Calculated properties

DFT (PBEsol) predicts that AlScN<sub>2</sub> (R-3m, No. 166) (remark: doubtful: it includes the strain energy of another functional's geometry) has an enthalpy of formation of -1.6 eV per atom.